Calculated properties

Measurements on NiO(OH) (phase not stated) find a formation enthalpy of -391.2 kJ/mol (298 K). When nickel oxyhydroxide (NiO(OH)) (Cmc2$_{1}$) is calculated with DFT (r2SCAN), the energy of formation is -1.04 eV per atom.
When LaRh$_{4}$As$_{3}$ (lanthanum rhodium arsenide) (P4/mmm) is calculated with DFT (r2SCAN), the energy of formation is -0.81 eV per atom.
We ran r²SCAN+rVV10 on half-Heusler GdPtSb and found that its energy of formation is -1.29 eV per atom.
We ran r²SCAN+rVV10 on Ag$_{2}$SrGeS$_{4}$ (I$\bar{4}$2m) and found that its energy of formation is -0.88 eV per atom.